When a (11-20)-oriented trigonal InGaAlN3 surface in P3m1 (4.9 Å thick layer) is calculated with PBE, the ionization potential is 5.08 eV.
When a 2D form of Sn2PbGeSe4 is calculated with HSEsol (remark: doubtful), the ionization potential is 4.73 eV.
When a 2D form of MoSe2 is calculated with PBEsol+U, the ionization potential is 5.35 eV.
We ran PBE+D3(BJ) on a (11-20)-oriented rhombohedral ordered In0.8Ga0.2P surface in R3m (4.2 Å thick layer) and found that its ionization potential is 5.64 eV.
When a (010)-oriented orthorhombic BiSeI surface in Pnma (4.2 Å thick layer) is calculated with LDA, the ionization potential is 6.20 eV. As measured, BiSeI (Pnma) has an ionisation energy of 6.3 eV (approximate; BiOI contamination observed on sample surface).
When a 2D form of hexagonal InS in P63/mmc (1 layer thick) is calculated with HSE06@PBE, the ionization potential is 6.92 eV.
We ran PBE on a (0001)-oriented hexagonal TiGe surface in P63/mmc (7.6 Å thick layer) and found that its ionization potential is 4.59 eV.
We ran HSEsol on a (001)-oriented monoclinic HfO2 surface in P21/c (5.2 Å thick layer) (remark: doubtful: the cells may differ in a second way, such as a distortion that only some of them made, so their differences needn't come from the stated change) and found that its ionization potential is 8.31 eV.